When electrons in AlAgCaF6 (space group P-31c, trigonal) is calculated with r²SCAN + spin-orbit coupling, the maximum power factor divided by relaxation time at 900 K is 16 ×10¹⁰ W/(m K² s).

We ran HSE06 + spin-orbit coupling on holes in TiPb4O6 (space group Cc, monoclinic) and found that its maximum power factor divided by relaxation time at 600 K is 18 ×10¹⁰ W/(m K² s) and its maximum power factor divided by relaxation time at 900 K is 21 ×10¹⁰ W/(m K² s).

When electrons in MoW3S8 (space group P-6m2, hexagonal) is calculated with HSE06 + spin-orbit coupling, the maximum S²σ/τ at 300 K for abs(S) ≥ 100 μV/K is 4.6 ×10¹⁰ W/(m K² s).

We ran HSE06 + spin-orbit coupling on electrons in LaHO (space group P4/nmm, tetragonal) and found that its maximum power factor divided by relaxation time at 600 K is 15 ×10¹⁰ W/(m K² s) and its maximum power factor divided by relaxation time at 900 K is 30 ×10¹⁰ W/(m K² s).

We ran HSE06 + spin-orbit coupling on electrons in BaGeS2 (space group P21/c, monoclinic) and found that its maximum S²σ/τ at 300 K for abs(S) ≥ 100 μV/K is 8.9 ×10¹⁰ W/(m K² s).

When electrons in LaScTeO6 (space group P-31c) is calculated with HSE06 + spin-orbit coupling, the maximum S²σ/τ at 300 K for abs(S) ≥ 100 μV/K is 11 ×10¹⁰ W/(m K² s).

We ran r²SCAN + spin-orbit coupling on holes in Mo2TiSe4S2 (space group P3m1, trigonal) (remark: The undoped crystal's own electrons and holes change the coefficient by 10 μV/K or more up to 10²⁰ per cm³ at 300 K, up to 10²⁰ at 600 K and up to 10²¹ at 900 K, and the second set's often at heavier doping and lower temperature too. Those values, of which some even have their sign reversed, hang on the overlap, and on giving electrons and holes the same relaxation time. r2SCAN can close a real gap. HSE06 gives these bands a gap of 0.05 eV) and found that its maximum power factor divided by relaxation time at 300 K is 6.1 ×10¹⁰ W/(m K² s), its maximum power factor divided by relaxation time at 600 K is 16 ×10¹⁰ W/(m K² s) and its maximum power factor divided by relaxation time at 900 K is 22 ×10¹⁰ W/(m K² s).

When holes in Na6Ge2S7 (space group C2/c, monoclinic) is calculated with HSE06 + spin-orbit coupling (remark: The holes are so heavy that they may hop rather than move in bands, which the calculation assumes), the maximum power factor divided by relaxation time at 300 K is 8.5 ×10¹⁰ W/(m K² s).